First-principles data

single Ti vacancy at the mixed Si/Ti-terminated Ti$_{5}$Si$_{3}$(0001) surface (Mn$_{5}$Si$_{3}$ type), bulk-terminated, minimum-surface-energy termination by RPBE (remark: the same calculation in r2SCAN missed its lab check on pure metals' adatoms; its lowest form is Si vacancy plus Si on Ti's site; uses lower magnetic states in which it wasn't relaxed) => migration energy 2.22 eV, E$_{a}$ of diffusion, formation energy included, stoichiometric crystal at 300 °C 3.86 eV, migration barrier counted from the lowest metastable state on its path 2.03 eV
NiSi [Pnma], Ru migration by the vacancy mechanism, on Ni's site, paired with a vacancy of Ni, axes b < a < c by r²SCAN (remark: not checked against measurements; activation energies built on it missed their lab check) => migration energy along [100] 2.96 eV, upper bound on the 3D migration barrier 3.01 eV, highest saddle-point energy for solute jumps, relative to the most stable solute–vacancy pair 2.96 eV
cubic TaC [No. 225], Cu diffusing interstitially by optB86b-vdW on r2SCAN geometries (remark: not checked against measurements) => activation energy for migration in three dimensions 2.36 eV, transition-state solution energy of Cu, highest saddle, vs. elemental bulk Cu 8.76 eV